crystal	space group	case	method	remark	defect formation energy [eV]
Pt2Ca	P63/mmc	neutral Pt-site vacancy (site 1 of 2), supercell size: 36 atoms, chemical potential limit: Pt-rich	r2SCAN+SOC	doubtful: it includes the strain energy of another functional's geometry	1.5
Mo2WTa2S10	-	neutral W-on-Ta antisite defect (site 1 of 2) in a sheet, pure-element reservoirs, 30-atom supercell	DFT (PBEsol)	-	0.6
In2STe2	Fdd2	neutral S interstitial, 30-atom cell, from the pure elements	PET-OMat-S (machine-learned potential)	-	0.2
Cd3Mg3Se4Te2	P1	neutral Te-site vacancy (next to 2 Cd and 2 Mg), pure-element reservoirs, 24-atom supercell	DFT (PBEsol)	-	2.4
Li6PO5Br	F-43m	neutral Br-site vacancy, pure-element reservoirs, 52-atom supercell	HSE06 hybrid DFT	doubtful: it includes the strain energy of another functional's geometry	4.4
SnAlTi4C2	P-6m2	neutral Al-site vacancy, pure-element reservoirs, 32-atom supercell	DFT (PBEsol)	-	3.0
RhZrAs	F-43m	neutral As-site vacancy, pure-element reservoirs, 24-atom supercell	AM05	doubtful: it includes the strain energy of another functional's geometry	4.9
Cs2SeS2	Cmc21	neutral Se-site vacancy, pure-element reservoirs, 40-atom supercell	mBEEF	doubtful: it includes the strain energy of another functional's geometry	0.8
VNb2TaN4	P-6m2	neutral vanadium-site vacancy, pure-element reservoirs, 32-atom supercell	r2SCAN+rVV10	-	4.4
Ag4PdSr	P-6m2	neutral Ag-on-Pd antisite defect, pure-element reservoirs, 36-atom supercell	MACE-MPA-0 (machine-learned potential)	-	0.4
Ni6YGe6	P-31m	neutral Ge-site vacancy (site 1 of 3), pure-element reservoirs, 39-atom supercell	r2SCAN meta-GGA	-	1.3
MgZnHfO4	Imma	neutral Mg-on-Hf antisite, 28-atom cell, from the pure elements	r2SCAN meta-GGA	doubtful	7.6
InAl2B2As5	P1	neutral B vacancy (site 1 of 2), 30-atom cell, from the pure elements	r2SCAN+D4	doubtful	1.6
Ru6Hf2C	Fm-3m	neutral Ru-on-Hf antisite defect, pure-element reservoirs, 36-atom supercell	PET-MAD-S 1.6 (machine-learned potential)	-	2.2
Au3Na2KP2	R-3m	neutral P-site vacancy, pure-element reservoirs, 32-atom supercell	DFT (PBEsol)	doubtful	1.6
Pt6TiY	P4/mmm	neutral Ti-site vacancy, pure-element reservoirs, 32-atom supercell	PET-MAD-S 1.6 (machine-learned potential)	-	4.1
Ti5WC4Si2	P3m1	neutral Ti-site vacancy (site 5 of 5), pure-element reservoirs, 48-atom supercell	GAM	doubtful: it includes the strain energy of another functional's geometry	5.9
Zr4SnC2Sb	P-6m2	neutral Zr vacancy (site 2 of 2), 32-atom cell, from the pure elements	vdW-DF2	doubtful: it includes the strain energy of another functional's geometry	3.1
AgBGeO4	I-4	neutral B-site vacancy, pure-element reservoirs, 28-atom supercell	SevenNet-l3i5 (machine-learned potential)	-	7.1
ordered InP0.25As0.5Sb0.25	I-4	neutral As-on-Sb antisite defect, pure-element reservoirs, 32-atom supercell	SCAN+rVV10	doubtful: it includes the strain energy of another functional's geometry	-0.3
ordered Cd0.5Hg0.5S0.25Se0.75	Pm	neutral Hg-site vacancy (next to 4 Se), pure-element reservoirs, 32-atom supercell	HSE06 hybrid DFT	doubtful: it includes the strain energy of another functional's geometry	3.2
Ti3WO8	Pmm2	neutral O-site vacancy (site 4 of 6), pure-element reservoirs, 24-atom supercell	DFT (PBEsol)	-	4.4
AlRu3Nb2	P4/mmm	neutral Ru-site vacancy (8-fold site), pure-element reservoirs, 24-atom supercell	r2SCAN meta-GGA	-	1.3
In4GeS3	I4/mmm	neutral In-site vacancy (next to 1 Ge and 5 S), pure-element reservoirs, 32-atom supercell	DFT-LDA	doubtful: it includes the strain energy of another functional's geometry	0.8
OsGa2	Fddd	neutral Ga-on-Os antisite, 36-atom cell, Ga-rich	LAK	doubtful: it includes the strain energy of another functional's geometry	3.3
HfRhP	P31m	neutral Hf-on-Rh antisite, 27-atom cell, from the pure elements	MACE-MPA-0 (machine-learned potential)	-	1.2
WV	Pm-3m	neutral B in an interstitial position, supercell size: 32 atoms, chemical potential limit: W-rich	r2SCAN+D3(BJ)	-	0.9
Sc5Ni2Bi	I4/mcm	neutral Bi vacancy, 32-atom cell, from the pure elements	HSE06 hybrid DFT	doubtful: it includes the strain energy of another functional's geometry	2.8
ZnNi7	Fm-3m	neutral O in an interstitial position, supercell size: 32 atoms, chemical potential limit: Ni-rich	r2SCAN meta-GGA	doubtful	0.2
RbKAgP	Amm2	neutral Ag vacancy, 32-atom cell, from the pure elements	DFT-LDA	doubtful: it includes the strain energy of another functional's geometry	1.6
Bi2Sr3S4Te2	R-3m	neutral S-site vacancy (next to 6 Sr), pure-element reservoirs, 33-atom supercell	HSE06+D3(BJ)	doubtful: it includes the strain energy of another functional's geometry	5.6
Ir3HfB4	P63/m	neutral B-on-Ir antisite defect, pure-element reservoirs, 32-atom supercell	rev-vdW-DF2	doubtful: it includes the strain energy of another functional's geometry	2.6